First-principles data

| Crystal | Symmetry | Theory | Theoretical VBM–CBM gap [eV] |
|---|---|---|---|
| Ge2SbScTe6 | R3, No. 146 | HSE06 | 1.4 |
| GeLi2P4Zn3 | I-42m, No. 121 | r2SCAN | 1.2 |